rutile germanium(IV) oxide(110), 15.7 Å thick / PBEsol / VBM depth below vacuum 7.81 eV
Pb3SeTe2(10-10) (space group P-3m1), 15.8 Å thick / LDA / VBM depth below vacuum 4.85 eV
rutile tin(IV) oxide(001) (space group P42/mnm), 6.4 Å thick / PBEsol / VBM depth below vacuum 6.95 eV [experiment: SnO2 (P42/mnm): ionisation energy = 8.6 eV]
ZrSn3S8 (space group C2/m), two-dimensional (2D) nanosheet, layer count 1 / LDA / VBM depth below vacuum 6.78 eV